Calculated properties

At the SevenNet-0 (machine-learned potential) level, BeHg₃TeS₃ (R3m) shows a polycrystalline transverse sound velocity of 1.409 km/s and a θ_D from the mean sound velocity of 160.5 K.